Computed values

1. atomic H adsorbed on Si-terminated NiSi2(111) precovered with 13.0 Ni per nm², 1.15 nm² cell: optB88-vdW//rev-vdW-DF2 (remark: the same calculation in rev-vdW-DF2 missed its lab check on clean surfaces) energy of formation from H2(g) -0.03 eV, change in adsorption energy relative to the clean surface (positive = weaker binding) 0.27 eV
2. α-cristobalite SiO2(101) with 2.4 OSiMe3 and 2.4 OH per nm², O atom (in a molecule with no bond to the surface; bonded to H and O; donating an H bond to O; one of 2 alike) of intact adsorbed H2O2, coverage 0.61 per nm²: PBEsol ΔSCF on r2SCAN+rVV10 geometries (remark: not checked against measurements; one of several forms of this termination; at best metastable, as a reacted form is lower; less sure, as electrons probably drifted into a level that the hole pulls down) O 1s core-level shift with respect to O bound to H and another O in gaseous H2O2 -2.56 eV
3. aqueous oxidation of the Ge-Ge bond of GeH-Ge at a corner of a ten-atom cage cut from germanium and capped with H, as on a (111) face (a cluster model of germanium) by HO2⁻, stepwise oxidative pathway, 1 M etchant, 3 added explicit waters: ωB97M-V/SMD//B3LYP-D4 (remark: this method missed its lab check; ωB97M-V's barriers for Ge and SiGe are far above those from measured etch rates) ΔG‡ component at 25 °C from the electronic energy in vacuum -50.6 kJ/mol, continuum solvation contribution to the Gibbs energy of activation at 25 °C 110.6 kJ/mol, zero-point component ΔE_ZPE of the Gibbs activation energy at 25 °C 2.5 kJ/mol, thermal enthalpy term ΔH‡_therm of the Gibbs energy of activation at 25 °C 2.0 kJ/mol, −TΔ‡S (25 °C) 53.1 kJ/mol
4. the reaction HCHO* → HCO* + H* on Ru(0001) precovered with 1.3 PhEt per nm², 1.59 nm² cell, PhEt: ethylbenzene: harmonic transition-state theory on rev-vdW-DF2 (remark: this method missed its lab check on clean surfaces' barriers; any barrier to entering the layer is left out) log10 of the reactive sticking probability at 300 °C, assuming no blocking by the layer 0.0
5. amorphous In-Ga-Zn oxide (In:Ga:Zn = 3:2:1), In atom (neighbours O at 2.05, 2.10, 2.15, 2.17, 2.18 and 2.47 Å; nearest metal Ga at 3.20 Å; 3.32 Å from the defect) at interstitial H (charge +1; as a hydroxyl; nearest metals Ga at 2.4 Å, In at 2.6 Å, Ga at 2.7 Å, Ga at 2.7 Å and In at 3.2 Å): HSE06 on r2SCAN geometries (remark: such values missed their lab check, which had only other elements; a learned potential made the glass) ¹¹⁵In quadrupolar coupling constant C_Q 248 MHz, quadrupolar asymmetry 0.20
6. indium gallium oxide (amorphous, 3 In per 1 Ga), O atom (bonded to 3 In and 1 Ga; 3.35 Å from the defect) at an O vacancy (charge +2; the missing O was bonded to 2 In and 1 Ga; nearest metals In at 2.3 Å, Ga at 2.3 Å, In at 2.4 Å, Ga at 3.2 Å and In at 3.4 Å): r²SCAN (remark: such values missed their lab check; a learned potential made the glass; includes a lasting rearrangement of the glass) C_Q (e²qQ/h) of ¹⁷O -2.90 MHz, quadrupolar asymmetry 0.75
7. amorphous In-Ga-Zn oxide (In:Ga:Zn = 1:4:1), Zn atom (bonded to 4 O; 2.31 Å from the defect) at an O vacancy (charge 0; the missing O was bonded to 1 In, 1 Ga and 1 Zn; nearest metals In at 2.3 Å, Zn at 2.3 Å, Ga at 2.6 Å, Ga at 2.6 Å and Zn at 3.2 Å): HSE06 on r2SCAN geometries (remark: such values missed their lab check; a learned potential made the glass; it may ionize in a larger cell; includes a lasting rearrangement of the glass; the sign means little, as η is near 1) ⁶⁷Zn quadrupolar coupling constant C_Q -16.2 MHz
8. MgZnO2 (Pmc21) with Sb on 12.5% of the Mg sites (2.6×10²¹ cm⁻³), ordered alloy, periodic array of neutral dopants, at the undoped r2SCAN lattice, site symmetry m, no spin-orbit coupling: LAK on r2SCAN geometries (remark: not checked against measurements; the host is distorted throughout the cell; another form is close in energy, and other methods may prefer it) calculated center of gravity of the minority-spin in-gap impurity band relative to the valence-band maximum 0.79 eV, calculated lowest energy of the in-gap impurity band in the minority-spin channel with respect to the valence band edge 0.51 eV, calculated in-gap IB maximum, E_max − E_v (minority spin) 0.89 eV, filling fraction of the minority-spin dopant-induced band in the bandgap 100 %, proportion of the impurity-induced minority-spin gap states residing on antimony 26 %, percentage of the dopant-induced minority-spin band in the gap residing on the atoms next to antimony 56 %
9. gas-phase dissociative ionization e⁻ + In(OH)(Me-amd)2 → In(Me-amd)2⁺ + OH + 2 e⁻, Me-amd: N,N'-dimethylacetamidinato: B2GP-PLYP-D3(BJ)//ωB97X-D3(BJ) (remark: not checked against measurements) thermodynamic threshold energy at 0 K 8.70 eV
10. Pt(MeCp)Me3 adsorbed on 4H-SiC(0001), with one H on each top Si atom, not dissociated, surface concentration 1.02E14 cm-2: rev-vdW-DF2//r2SCAN+rVV10 (remark: not checked against measurements) adsorption energy, defined as E(adsorbate/surface) − E(surface) − E(free adsorbate) -0.44 eV
11. cubic C (space group Fd-3m), silicon-vacancy complex (Si(C)–V(C)), spin magnetic moments of 2 and 1 μB in charge states 0 and -1, respectively: HSE charge-state transition level (-/0) referenced to the VBM 1.43 eV, charge-state transition level (-/0) under the CBM 3.86 eV
12. amorphous In-Ga-Zn oxide (In:Ga:Zn = 2:1:2), O atom (neighbours Ga at 1.85 Å (which has 4 O), Ga at 1.85 Å (4 O), In at 2.31 Å (5 O); 2.44 Å from the defect) at an O vacancy (charge 0; the missing O was bonded to 2 In and 2 Ga; nearest metals In at 1.9 Å, Ga at 2.1 Å, Ga at 2.2 Å, In at 2.4 Å and Zn at 2.9 Å): HSE06 ΔSCF on r2SCAN geometries (remark: not checked against measurements; a learned potential made the glass; it may ionize in a larger cell) oxygen 1s core-level binding energy minus its mean value in the film without defects 0.22 eV
13. gaseous Sb(N(CH3)2)2Cl: ωB97X-D3(BJ) permanent electric dipole moment (μ) 2.34 D
14. reaction SiH4* → SiH3* + H* on Si-terminated tetragonal WSi2(112) precovered with 4.8 CH3 per nm², 1.24 nm² surface supercell: harmonic transition-state theory on optB88-vdW//rev-vdW-DF2 (remark: the same calculation in rev-vdW-DF2 missed its lab check on clean surfaces' barriers; the saddle is mainly another motion than the bond's breaking) log10 of the rate constant of the forward reaction in s⁻¹ at 200 °C 2.0, log10 of the rate constant of the forward reaction in s⁻¹ at 300 °C 3.4, log10 of the rate constant of the forward reaction in s⁻¹ at 400 °C 4.5, log10 of the backward rate constant in site⁻¹ s⁻¹ at 300 °C and unit coverages 4.6, log10 of the reactive sticking probability at 300 °C, assuming no blocking by the layer -8.6
15. Ni atom added to borophosphosilicate glass (3 B : 2 P : 14 Si), total cell charge 0, mean over cells of the lowest-energy site: PBEsol on r2SCAN geometries (remark: not checked against measurements; the glass is a bond-switching model; this method may prefer other sites) E_sol vs. bulk Ni 2.98 eV, E_sol vs. isolated Ni atom -2.48 eV
16. interstitial O near the interface of Al2O3 on cation-terminated In0.5Ga0.5As(001), 3.0 Å into the In0.5Ga0.5As from interface 2, the lower cation-terminated (001) face of In0.5Ga0.5As against Al2O3, bonded to 1 As + 1 Ga at charge 0, bonded to 2 Al + 1 Ga at charge -2, Fermi level at the VBM of In0.5Ga0.5As, against O2 molecules: HSE (remark: one site in one model; its depth differs with its charge; not checked against measurements) ΔE_f, charge state -2 0.51 eV
17. amorphous In-Zn oxide (In:Zn = 1:3), Zn atom (with a share of the trapped electrons; neighbours O at 1.94 and 2.10 Å; H at 1.89 Å; nearest metal Zn at 2.47 Å; 1.53 Å from the defect) at an O vacancy holding one H (charge -1; as H on metal; the missing O was bonded to 1 In and 3 Zn; nearest metals Zn at 1.5 Å, Zn at 1.9 Å, In at 2.2 Å, Zn at 2.7 Å and Zn at 2.9 Å): r²SCAN (remark: such values missed their lab check; a learned potential made the glass; it may ionize in a larger cell; metals trap two of the electrons, and in HSE06 such forms are almost never as stable as charge +1) ⁶⁷Zn quadrupolar coupling constant C_Q -24.6 MHz, quadrupolar asymmetry 0.64
18. gallium zinc oxide (amorphous, 1 Ga per 2 Zn), Zn atom (neighbours O at 1.95, 2.00 and 2.32 Å; H at 1.56 Å; nearest metal Zn at 2.77 Å; 1.56 Å from the defect) at an O vacancy holding one H (charge -1; as H on metal; the missing O was bonded to 1 Ga and 2 Zn; nearest metals Zn at 1.5 Å, Ga at 1.6 Å, Zn at 1.9 Å, Ga at 3.2 Å and Zn at 3.2 Å): LAK on r2SCAN geometries (remark: such values missed their lab check; a learned potential made the glass; metals trap two of the electrons, and in HSE06 such forms are almost never as stable as charge +1; the sign means little, as η is near 1) ⁶⁷Zn quadrupolar coupling constant C_Q 36.3 MHz, quadrupolar asymmetry 0.97
19. ZrC (space group Fm-3m), Sb migration by the vacancy mechanism, on Zr's site, paired with a vacancy of Zr: optB86b-vdW on r2SCAN geometries (remark: not checked against measurements) E_b(solute–vacancy), with E_b > 0 for attraction 2.77 eV
20. (001)-oriented ferroelectric PbZr0.5Ti0.5O3 film (P4mm) sandwiched between short-circuited nickel-terminated NiAl(001) electrodes, 17 cation planes thick, ending in PbO, ordered alloy, CsCl-type NiAl strained to fit the film, abrupt single-domain model: LDA on r2SCAN+rVV10 geometries (remark: the same calculation in HSE06 missed its lab check) Schottky barrier for electrons Φ_Bn (P away from the contact) 1.23 eV, E_C − E_F at the interface that the polarisation points towards 0.54 eV, depth of the valence-band maximum below the electrode Fermi level (P away from the interface) 1.11 eV, p-type Schottky barrier with polarisation pointing towards the interface 1.81 eV
21. Bi3SbTe6 (space group R-3m), Se on Te's site, an ordered alloy, on the 3a site with 6 Bi neighbours at a mean 3.26 Å: r2SCAN+rVV10 Bader charge on Se for defect charge state q = 0 -0.86 e
22. indium gallium oxide (amorphous, 1 In per 5 Ga), In atom (bonded to 6 O; 2.84 Å from the defect) at interstitial H (charge +1; as a hydroxyl; nearest metals Ga at 2.3 Å, Ga at 2.5 Å, In at 2.8 Å, Ga at 2.8 Å and In at 3.3 Å): r²SCAN (remark: not checked against measurements; a learned potential made the glass; includes a lasting rearrangement of the glass; without the cell's charged background, about 0.2 eV higher per unit of positive charge; with the core hole its sign may differ) initial-state ΔBE(In 1s) vs. the In mean in the defect-free film -0.26 eV, initial-state indium 1s core-electron binding energy minus that of the same atom without the defect 0.16 eV
23. reaction Ru(EtCp)2* → Ru(cyclo[C(CH2CH2)CHCHCHCH])(EtCp)* + H* on Al/Ru-terminated RuAl(110): harmonic transition-state theory on RPBE//rev-vdW-DF2 (remark: the reactant is unbound in this method, so this means little) log10 of the rate constant of the forward reaction in s⁻¹ at 200 °C 2.9, log10 of the rate constant of the forward reaction in s⁻¹ at 300 °C 4.6, log10 of the rate constant of the forward reaction in s⁻¹ at 400 °C 5.7
24. W (space group Pm-3n), A15 structure, in tension along [110], other stresses relaxed: r²SCAN dilatation at 15% applied strain in tension 5.7 %